an antiparallel bilayer of SnSe2 midway between AbC AcB and AbC BaC stacking, sites lettered from the bottom, anions in capitals, doped by two symmetric gates, carriers at 300 K, atoms held fixed / LDA (remark: not checked against measurements) / electronic free energy relative to AbC AcB stacking with 3×10¹³ holes per cm² 32.38 meV per unit cell / electronic free energy relative to AbC AcB stacking with 1×10¹³ holes per cm² 32.10 meV per unit cell / electronic free energy relative to AbC AcB stacking with 0.3×10¹³ holes per cm² 31.98 meV per unit cell / electronic free energy relative to AbC AcB stacking with no carriers 31.93 meV per unit cell / electronic free energy relative to AbC AcB stacking with 0.3×10¹³ electrons per cm² 31.20 meV per unit cell / electronic free energy relative to AbC AcB stacking with 1×10¹³ electrons per cm² 29.64 meV per unit cell